Formula & Space group & Theory & Remark & top zone-centre optical mode [1/cm] \\
\hline
Sn₂PbSeTe₂ & #156 & PET-OMat-S (machine-learned potential) & without LO-TO splitting & 137 \\